First-principles data

adsorbed CHF<sub>3</sub> on a fluorinated monoclinic HfO<sub>2</sub> (-111) surface carrying 18.3 F atoms per nm² (molecular adsorption, coverage 0.76 nm⁻²) was studied in r²SCAN+rVV10 (remark: the surface is metastable, as it has a lower form), where its shortest bond from adsorbate F to surface Hf equals 2.60 Å, its largest change in C-F bond length on adsorption equals 0.055 Å and its largest change in C-H bond length on adsorption equals -0.002 Å.